r2SCAN meta-GGA run on N₂O₃Zr₃ (Cmc2₁) finished: electrons per atom (filled shells, Zr 4d) = 1.9, band centre from the valence band top (filled shells, Zr 4d) = -3.30 eV, electrons per atom (filled shells, O 2p) = 4.9, band centre from the valence band top (filled shells, O 2p) = -3.74 eV, electrons per atom (filled shells, N 2p) = 4.2, band centre from the valence band top (filled shells, N 2p) = -1.40 eV
r2SCAN meta-GGA run on CoIO₆Ra (P312) finished: mean Bader basin volume (Ra) = 30.1 Å³, mean Bader basin volume (Co) = 7.3 Å³, mean Bader basin volume (I) = 8.8 Å³, mean Bader basin volume (O) = 14.4 Å³
r2SCAN meta-GGA run on BaAg2In4 (Cmmm) finished: states at the Fermi level = 0.34 per eV per atom
r2SCAN meta-GGA run on Ge₃La₂Rh (P6/mmm) finished: formation energy = -0.97 eV per atom
r2SCAN meta-GGA run on NbON (C2/m) finished: mean Bader basin volume (Nb) = 9.7 Å³, mean Bader basin volume (O) = 15.4 Å³, mean Bader basin volume (N) = 14.5 Å³
r2SCAN meta-GGA run on Au₄In₄Mg₃ (Immm) finished: unscreened plasma energy of free electrons = 6.35 eV, least unscreened plasma energy over polarisations = 6.20 eV, lowest plasmon = 10.78 eV, plasmonic quality −ε1/ε2 at 633 nm = 1.6, sunlight absorbed by an opaque piece = 19 %, daylight through a 10 nm film = 22 %
r2SCAN meta-GGA run on La₂Si₃Zn₂ (Cmcm) finished: electrons per atom (filled shells, Si 3p) = 3.1, band centre from the Fermi level (filled shells, Si 3p) = -3.23 eV
r2SCAN meta-GGA run on IrPt₁₄Rh (Amm2) finished: nearest neighbours (Pt–Pt) = 2.75 Å, nearest neighbours (Ir–Pt) = 2.76 Å, nearest neighbours (Rh–Pt) = 2.76 Å